Simulation summary

compound	symmetry	method	result
triclinic OsRhGeP$_7$	P1, #1	r²SCAN	theoretical density 6.06 g/cc; cohesive energy per atom 4.56 eV atom⁻¹
BaIrSbF	P4/nmm	r²SCAN	magnetic moment per atom 0.00 Bohr magnetons per atom
monoclinic V$_4$Co$_2$Ni$_3$Si$_3$	C2, #5	r²SCAN	bulk elastic modulus 217 GPa
cubic CsAu$_2$Tl	Fm$\bar{3}$m, #225	r²SCAN	V/N 31.4 Å³ per atom
orthorhombic Re$_4$CoIr	Amm2, #38	r²SCAN	V/N 13.9 Å³ per atom
tetragonal K$_2$CuMnCl$_6$	P4/m, #83	r²SCAN+rVV10	enthalpy of formation -1.69 eV atom⁻¹
hexagonal K$_2$HfO$_3$	P6$_3$/mcm, #193	r²SCAN	theoretical density 5.25 g/cc; cohesive energy per atom 5.39 eV atom⁻¹
hexagonal Zr$_3$V$_2$ZnSb$_3$	P6$_3$/mcm, #193	GGA-PBE	enthalpy of formation -0.39 eV atom⁻¹